Calculated properties

r²SCAN+rVV10 run on YMgBi2 (P4/nmm) finished: interband imaginary permittivity ε″ at 3 eV = 20, interband imaginary permittivity ε″ at 5 eV = 7.4